Ba2S5SnSr2 (Cm)
functional: DFT-LDA
remark: doubtful: the cell and its end members may not have kept one structure
ΔE_mix vs. I4/m Sr4SnS5 and I4/m Ba4SnS5: 10.82 meV per atom